DFT results

Ti2Mn3Ge (P63/mmc) | DFT (r2SCAN) | maximum ρλ over the transport axes 29.9 ×10⁻¹⁶ Ω m² | spin polarization P of the electric current 44 %